Calculated properties

With r²SCAN, we obtain for SrPd5Sn3 intermetallic (No. 63) a DOS at the Fermi level (SOC included) of 0.44 per eV per atom. Calculations on Ba4CuAu intermetallic (No. 14) with r²SCAN yield a DOS at the Fermi level (SOC included) of 0.90 per eV per atom. With r²SCAN, we obtain for Au7Zn intermetallic (No. 225) a DOS at the Fermi level (SOC included) of 0.32 per eV per atom. Calculations on CrPd12Te3 (P4/mmm) with r²SCAN yield a DOS at the Fermi level (SOC included) of 0.88 per eV per atom. With r²SCAN, we obtain for Fe6Co5Ir intermetallic (No. 71) a DOS at the Fermi level (SOC included) of 0.41 per eV per atom and an E_coh with spin-orbit coupling of 4.97 eV atom⁻¹. With r²SCAN, we obtain for the calcium ruthenium antimonide CaRu2Sb3 (No. 63) a DOS at the Fermi level (SOC included) of 0.46 per eV per atom. Calculations on the barium tin ruthenium oxide Ba2SnRuO6 (No. 225) with r²SCAN yield a DOS at the Fermi level (SOC included) of 0.08 per eV per atom. With r²SCAN, we obtain for Co2SbTe (No. 187) a DOS at the Fermi level (SOC included) of 0.52 per eV per atom. Calculations on the hafnium iron boride HfFe5B2 (No. 71) with r²SCAN yield a DOS at the Fermi level (SOC included) of 0.32 per eV per atom and an E_coh with spin-orbit coupling of 5.47 eV atom⁻¹. With r²SCAN, we obtain for Mn2TaGa intermetallic (No. 123) a DOS at the Fermi level (SOC included) of 0.50 per eV per atom. Calculations on Sc4IrPd2Zn intermetallic (No. 166) with r²SCAN yield a DOS at the Fermi level (SOC included) of 0.51 per eV per atom. With r²SCAN, we obtain for ordered Hf0.5Ti1.5As (No. 107) a DOS at the Fermi level (SOC included) of 0.50 per eV per atom.